Calculated properties

[RPBE] Zn monomer on Mg(0001) (remark: the same calculation in r2SCAN+rVV10 missed its lab check on metal adatoms): energy change on adsorbing an isolated atom on the surface (negative if bound) = -0.192 eV